Calculated properties

| Compound | Space group | System | Theory | Remark | Result |
|---|---|---|---|---|---|
| reaction Ni(CH2CHCH2)(Cp)* → Ni(cyclo[CCHCHCHCH])(CH2CHCH2)* + H* on Ni-terminated δ-Ni2Si(100) (axes b < a < c) precovered with 2.9 N(CH3)2 per nm² | - | supercell area of 1.05 nm² | r2SCAN+rVV10//rev-vdW-DF2 | the same calculation in rev-vdW-DF2 missed its lab check on clean surfaces' barriers; the layer rearranges into a higher form than its reference, and a lower one may exist; it binds differently on the clean surface | difference in gas-referenced transition-state energy between the covered and clean surfaces (covered − clean) 1.45 eV |
| the reaction (CH3)3CNH2* → CH3C(CH2)(CH3)NH2* + H* on Ru(0001) precovered with 0.6 cymene per nm² | - | 1.59 nm² cell, cymene: p-cymene | rev-vdW-DF2 | - | stretched C-H bond length in the TS geometry (bond breaking) 1.54 Å; modulus of the imaginary harmonic frequency of the transition structure on a rigid slab 992 cm^-1; net Bader charge of the adsorbate at the transition state -0.08 e; ZPE(TS) − ZPE(reactant state) -0.16 eV |
| B4 zinc(II) oxide | - | Ag$_{\mathrm{Zn}}$-Li$_{\mathrm{Zn}}$, defect charge 0, total spin 1, approximate point group Cs | DD-PBE0 on HSE06 geometries | - | net spin magnetization summed over all Ag sites 0.59 electrons; net spin magnetization summed over all Li sites 0.00 electrons; net spin magnetization summed over all O sites 1.37 electrons; net spin magnetization summed over all Zn sites 0.04 electrons |
| monoclinic ZrO2 | P21/c | Hf on Zr's site next to Y on Zr's site, charge +1, spin 1, about C1 symmetry | r2SCAN on HSE06 geometries | - | net spin magnetization summed over all Hf sites 0.00 electrons; net spin magnetization summed over all O sites 2.08 electrons; net spin magnetization summed over all Y sites -0.01 electrons; net spin magnetization summed over all Zr sites -0.07 electrons |
| 2×1-reconstructed Si(100) with each dimer atom terminated by one H | - | reaction Si-H* + VO(OiPr)3 → Si-VO(OiPr)2* + iPrOH (ligand exchange on a hydrogen-ended surface), 1.18 nm² supercell | HSE06-D3(BJ)//r2SCAN+rVV10 | not checked against measurements | adsorption energy prior to reaction, negative for binding -0.87 eV; overall reaction energy, from separated reactants to separated products 0.23 eV; reaction energy at the most stable site found, from separated reactants to separated products 0.07 eV; energy of the adsorbed products relative to the separated reactants, before desorption 0.04 eV; E$_{des}$ of the gaseous product 0.19 eV |
| ordered ZnSe$_{0.25}$S$_{0.75}$ | P$\bar{4}$3m | Pd$_{\mathrm{Zn}}$ center, chemically ordered alloy | DD-RSH-CAM | - | max. stable charge state q 1 e; q$_{min}$ (lowest stable charge state) -2 e |
| the aqueous oxidation of the Si-Ge bond of SiH3-GeH3 (a cluster model of SiGe) by H2O2 with HCl | - | 3 further explicit waters, etchant at 1 mol/L, its parts already together, one-step oxidation | LC-ωPBE-D3(BJ)/SMD//B3LYP-D4 | this method missed its lab check; ωB97M-V's barriers for Ge and SiGe are far above those from measured etch rates | effective activation Gibbs energy at 25 °C (maximum rise above the lowest preceding minimum, reactants included) 147.6 kJ/mol; base-10 logarithm of the per-bond Eyring rate in s⁻¹ at 25 °C and a pre-associated etchant concentration of 1 mol L⁻¹ -13.1 |
| 4H-silicon carbide | P6$_{3}$mc | La$_{\mathrm{C}}$ center, 4H, h-site C, charge +2, 1 unpaired electron, La off-site, no free-carrier scattering, direction-averaged | PBEsol (partly with r2SCAN force constants) + T-matrix and Boltzmann transport | the same calculation in r2SCAN missed its lab check on dopants that give free carriers; the defect's scattering is probably a little low; leaves out scattering by the defect's spin or reorientation; rough, as it's largely extrapolated to long waves; from a small supercell, whose images affect the defect strongly; sensitive to a small gap between the defect's levels | phonon thermal conductivity at 300 K and a defect density of 1 × 10²¹ cm⁻³ 28.3 W/m-K |
| silicon-rich hydrogenated amorphous silicon nitride (SiN:H) with 13% H (modelled as Si52N56H16) | - | reaction Si-H + H2 → Si-H + H2 of one molecule with one Si-H bond, at one 1.49 Å bond picked as typical, with the attacked Si bonded to 1 H, 1 N and 2 Si, and the leaving H to 1 Si | transition-state theory on r2SCAN+rVV10 | not checked against measurements; the glass is a bond-switching model; other bonds change too; may be several orders of magnitude too high; no tunnelling or back reaction | log10 of the reaction rate constant k in s⁻¹ at 25 °C, starting from the molecular precursor state beside the bond -22.0; log₁₀ k$_{eff}$ (effective rate per bond in s⁻¹, equilibrium with 1 bar gas, 25 °C) -36.7 |
| reaction Cu(hfac)(cod)* → Cu(CF3C(O)CC(CF3)O)(cod)* + H* on Al-terminated θ-CuAl2(001) precovered with 13.7 H per nm² | - | 1.83 nm² cell, cod: 1,5-cyclooctadiene, hfac: hexafluoroacetylacetonate | RPBE//rev-vdW-DF2 | the surface itself rearranges; the layer rearranges into a higher form than its reference, and a lower one may exist; an adsorbed state may be short-lived; it may split as it lands; may include a further rebuilding of the surface | activation barrier relative to the adsorbed reactant 3.70 eV |
| β-Si3N4 | P63/m | Pb on Si's site, neutral, 1e20 defects/cm³, averaged over directions | HSE06 (partly with r2SCAN force constants) + T-matrix and Boltzmann transport | the same calculation in r2SCAN missed its lab check; this method makes the pure crystal's conductivity far too high | κ$_{ph}$ at 300 K for a 20 nm phonon-boundary scattering length 16.7 W/m-K; κ$_{ph}$ at 300 K for a 100 nm phonon-boundary scattering length 28.6 W/m-K; κ$_{ph}$ at 300 K for a 1000 nm phonon-boundary scattering length 38.6 W/m-K |
| H loss from adsorbed NH$_{3}$ to give NH$_{2}$* and H* on Mo(321) after preadsorption of 2.4 C5H5 per nm² | - | supercell area of 1.67 nm² | harmonic transition-state theory on optB88-vdW//rev-vdW-DF2 | the same calculation in rev-vdW-DF2 missed its lab check on clean surfaces' barriers; the layer has a lower arrangement that the search missed | base-10 logarithm of the forward reaction rate constant in s⁻¹ at 200 °C 6.5; base-10 logarithm of the forward reaction rate constant in s⁻¹ at 300 °C 7.6; base-10 logarithm of the forward reaction rate constant in s⁻¹ at 400 °C 8.3 |
| fluorinated α-Al$_{2}$O$_{3}$(0001), θ(F) = 10.2 nm⁻² | - | reaction Al(THF)* + 3 F* → Al vacancy + AlF3(THF)(g) at a top Al atom (originally bonded to 3 F and 3 O), on a reconstructed surface, cell area 1.37 nm² | rev-vdW-DF2//r2SCAN+rVV10 | not checked against measurements; the surface has many rebuilt forms, and lower ones may exist | energy change on desorption of the etch product 4.56 eV |
| an O vacancy near the interface of SiO2 on the polar faces of 4H-SiC (model 3) | - | 1.9 Å into the amorphous SiO2 from interface 1, the Si face, (0001), of 4H-SiC against SiO2, total charge 0, reaction: Si-Si + H2 → Si-H + H-Si | RPBE | one path at one site in one model; the reactants have a lower arrangement; not checked against measurements | initial-state energy on the reaction path, measured from the bare neutral site and isolated H$_{2}$ 0.32 eV |
| second transition state in the aqueous cleavage of the Sn-O bond of Sn(OH)3-OSn(OH)2CH3 (a cluster model of a tin-oxo resist) by H2O2 (keeping its O-O bond) | - | 3 further explicit waters, etchant at 1 mol/L, a path on which the metal first binds the new group; at this point: H transfer | ωB97M-V/SMD//B3LYP-D4 | - | WBI of the Sn–O bond to the leaving group 0.38; q$_{IAO}$(central Sn) 1.93 e; IAO charge on the leaving O -0.86 e |
| gaseous 1,3,5-C6H3F3 | - | name: 1,3,5-trifluorobenzene | binary-encounter-Bethe (BEB) theory on G0W0 levels//ωB97X-D3(BJ) | not checked against measurements | ionization rate constant K$_{iz}$ for Maxwellian electrons at T$_{e}$ = 2 eV 2.5e-16 m³/s; ionization rate constant K$_{iz}$ for Maxwellian electrons at T$_{e}$ = 3 eV 2.1e-15 m³/s; ionization rate constant K$_{iz}$ for Maxwellian electrons at T$_{e}$ = 5 eV 1.4e-14 m³/s; ionization rate constant K$_{iz}$ for Maxwellian electrons at T$_{e}$ = 10 eV 8.2e-14 m³/s |